Task: estimate the DFT-r2SCAN result for Mg(BrO₃)₂ (magnesium bromate) (Fdd2).
Answer: density 3.79 g/cm³ and cohesive energy 2.83 eV/atom

Task: estimate the DFT-PBE result for Ir₂Si (Pnma) (compare: mixture).
Answer: volume in PBE 13.74 Å³ per atom and formation energy in PBE -0.464 eV per atom

Q: What does DFT-PBE give for KYbF3 (Pnma)?
A: The largest atomic moment is 0.10 μB, the magnetisation is 0.01 T, the size of the spin polarisation at Fermi level is 86 % and the lead of parallel spins over the best other order is 2 meV per magnetic atom.

Task: estimate the DFT-PBE result for cubic caesium perchlorate.
Answer: formation energy -0.65 eV/atom
Experiment gives CsClO4 (Pnma) a formation enthalpy of -443.1 kJ/mol (298 K).

Q: What does r²SCAN+U+rVV10 give for VReBr₆ (P3̄1m)?
A: The volume is 28.2 Å³/atom.

Q: What does r²SCAN+D4 give for AlOSCl5 (P21/m)?
A: The density is 1.78 g/cm³ and the energy above competing phases is 57 meV/atom.

Q: What does DD-r²SCANH with spin-orbit coupling give for LiCuS (P4/nmm)?
A: The excess of the least direct gap over the band gap by DD-r2SCANH is 0.00 eV.

Task: estimate the DFT-PBE result for MoNi₆Rh₂ (P3̄1m).
Answer: density 9.82 g/cm³, cohesive energy 5.12 eV/atom and states at Fermi level 1.54 per eV per atom

Q: What does DFT-HSE06 give for anti-K2NiF4-type Ba₄Sb₂O?
A: The computed least direct gap is 1.16 eV.

Task: estimate the DFT-r2SCAN result for NaBaSb (F-43m).
Answer: formation energy -0.99 eV/atom

Q: What does DFT-HSE06 give for FrSrSb (Pnma)?
A: The computed band gap is 1.88 eV.

Task: estimate the DFT-r2SCAN result for Lu₂Ni₉AlH (Amm2).
Answer: formation energy -0.38 eV/atom

Task: estimate the r²SCAN+rVV10 result for HgBeF4 (I41/amd).
Answer: formation energy -2.57 eV/atom

Q: What does DFT-PBE give for RhPdPt₂ (P4/mmm)?
A: The computed band gap is 0.00 eV.

Q: What does r²SCAN+rVV10 give for Ag₂HgBr₄ (silver tetrabromomercurate(II)) (Fd3̄m)?
A: The bulk modulus is 42 GPa.

Q: What does r²SCAN+D4 give for PI₃Cl₂ (Pmmn)?
A: The density is 3.50 g/cm³ and the energy above competing phases is 10 meV/atom.

Task: estimate the r²SCAN+U result for FeRuO₄ (I4₁md).
Answer: largest altermagnetic splitting 0.62 eV, mean altermagnetic splitting 0.134 eV and lead of the best altermagnetic order over the best other 41.4 meV per magnetic atom

Q: What does r²SCAN+U+rVV10 give for Ga(OH)₃·H₂O (Pc) (NSP calculation)?
A: The volume is 6.7 Å³/atom.

Task: estimate the DFT-PBE result for Y3Co4 (Amm2).
Answer: volume 18.5 Å³/atom

Task: estimate the DFT-r2SCAN result for CrThS3 (Pnma).
Answer: largest atomic moment 3.30 μB, magnetisation 0.00 T and lead of parallel spins over the best other order -8 meV per magnetic atom

Q: What does DFT-r2SCAN give for Na₄SnO₄ (sodium orthostannate) (P1̄)?
A: The formation energy is -1.71 eV/atom.

Task: estimate the DFT-PBE result for Th₃Ir₃Pd₂ (Cmcm).
Answer: volume 21.3 Å³/atom

Q: What does DFT-r2SCAN give for TmRhBi (P6̄2m) (remark: 4f moments left out)?
A: The magnetic moment is 0.00 μB/atom.

Task: estimate the r²SCAN+U+rVV10 result for LiTl₃MnCl₆ (R3̄m).
Answer: volume 27.3 Å³/atom